{"formula": "Ba2SrTc2N6", "sg": "C2/m", "xc": "HSE", "calculated bandgap [eV]": 2.68}
{"formula": "monoclinic In2TiCl5", "sg": "Cm", "xc": "HSE", "calculated bandgap [eV]": 2.48}